Q: What does r²SCAN give for intermetallic Zr₂TiPd₃ (space group Imma)?
A: The volume is 17.4 Å³ per atom.

Task: estimate the r²SCAN result for the 119Sn nuclear gamma resonance (NGR) spectrum of Rb₂MnSnO₄ (rubidium manganese tin oxide) (space group I4̄).
Answer: isomer shift at Sn nuclei (CaSnO₃ or SnO₂ standard) 0.63 mm/s, Mössbauer quadrupole splitting of tin -0.40 mm/s, main component Vzz of the EFG tensor at Sn 4.80 ×10²¹ V/m² and quadrupole asymmetry parameter for tin 0.01

Q: What does r²SCAN shifted to the HSE06 gap give for Hg₉(AsO₄)₄ (space group R3c)?
A: The direct-transition absorption onset at α = 1 × 10⁴ cm⁻¹ is 3.17 eV, the calculated optical absorption onset relative to Eg is 0.11 eV, the direct-transition absorption onset at α = 10 × 10⁴ cm⁻¹ is 3.27 eV, the α at 589 nm (direct transitions only) is 0.00 per μm and the maximum theoretical PV efficiency for a 0.5-micrometer-thick absorber (direct absorption only) is 3.0 %.

Task: estimate the r²SCAN result for intermetallic ScMgNiPt (space group F4̄3m).
Answer: imaginary part of the interband dielectric function at 3 eV 9.9 and imaginary part of the interband dielectric function at 5 eV 7.0

Q: What does HSE06 give for BiHgI (space group C2/m)?
A: The calculated min. direct gap is 0.92 eV, the calculated fundamental gap including spin–orbit effects is 0.10 eV and the calculated smallest direct gap including spin–orbit coupling (SOC) is 0.10 eV.

Q: What does r²SCAN give for BaMn₂N₃ (barium manganese nitride) (space group Cmcm)?
A: The nearest-neighbour Mn–N distance is 1.79 angstrom and the nearest-neighbour Ba–N distance is 3.08 angstrom.

Task: estimate the r²SCAN+U shifted to the HSE06 gap result for SrFe₂(PO₄)₂·2H₂O (space group C2/m).
Answer: n(0) 1.70, ε∞ 2.89, refractive index at 589 nm 1.72, static electronic birefringence 0.043, birefringence value (Δn) at λ = 589 nm 0.045 and Abbe number 59

Task: estimate the r²SCAN+rVV10 result for RbNaCa2Cl6 (space group R3).
Answer: magnitude of e²qQ/h at the Na site 0.470 MHz and frequency of the uppermost Na NQR line 0.235 MHz

Task: estimate the r²SCAN result for NiCo₄VS₈ (nickel cobalt vanadium sulfide) (space group R3m).
Answer: elastic shear modulus 65.2 GPa, elastic modulus 166 GPa, Poisson's coefficient ν 0.28, density 4.75 g/cm3, incompressibility K 123 GPa and elastic anisotropy (universal index) 0.03

Q: What does r²SCAN give for intermetallic Y₃Rh₄Ga₂ (space group C2/m)?
A: The C_abs/V of a small sphere in water (400–700 nm) is 16 μm²/μm³ and the C_abs/V of a small sphere in water (700–1350 nm) is 5.4 μm²/μm³.

Task: estimate the r²SCAN+U result for MgNiNpO₆ (magnesium nickel neptunium oxide) (space group C2/c).
Answer: formation energy from the elements -2.24 eV/atom

Task: estimate the r²SCAN result for intermetallic Y₂IrPdAl₄ (space group Amm2) (remark: metallic, and in good metals electrons carry most of the heat).
Answer: bulk/shear modulus ratio 1.95, longitudinal sound velocity 5.07 km/s, shear wave velocity 2.80 km/s, Debye velocity 3.12 km/s, characteristic Debye temperature Θ 348 K and minimal lattice thermal conductivity (k_min) 0.83 W/mK

Q: What does r²SCAN+rVV10 give for LuPo (space group Fm3̄m)?
A: The optical dielectric constant (real part, 633 nm) is -4.0 and the ε″(633 nm) is 6.8.

Task: estimate the r²SCAN+rVV10 shifted to the HSE06 gap result for ReI3 (space group P21/m).
Answer: calculated optical absorption onset relative to Eg 0.07 eV, direct-transition absorption onset at α = 10 × 10⁴ cm⁻¹ 1.64 eV, α at 589 nm (direct transitions only) 19 per μm and maximum theoretical PV efficiency for a 0.5-micrometer-thick absorber (direct absorption only) 31.4 %

Q: What does r²SCAN give for Zr₂Fe₂Rh₂GaAl (space group P4̄m2)?
A: The magnitude of e²qQ/h at the Ga site is 4.38 MHz, the frequency of the uppermost Ga NQR line is 2.19 MHz, the main component Vzz of the EFG tensor at Al is -0.09 ×10²¹ V/m², the quadrupole asymmetry parameter for aluminum is 0.00, the magnitude of e²qQ/h at the Al site is 0.333 MHz and the frequency of the uppermost Al NQR line is 0.100 MHz.

Task: estimate the r²SCAN result for In3Sn2Bi (space group P21/m).
Answer: reflectance at 450 nm 84 %, reflectance at 550 nm 81 %, reflectance at 633 nm 80 % and reflectance at 650 nm 80 %